According to DFT (r2SCAN), tetragonal KCu9Si4 [I4/mcm] has a bulk modulus of 127 GPa.